First-principles data

Se3Sn2Sr2Te3 [Cm] was studied in PBEsol, where its Sr-site bond distance averaged over the first neighbor shell equals 3.267 Å. Within PBEsol, the barium strontium zirconium oxide BaSrZr2O6 [Amm2] (remark: doubtful) is found to have a Sr-site bond distance averaged over the first neighbor shell of 2.674 Å.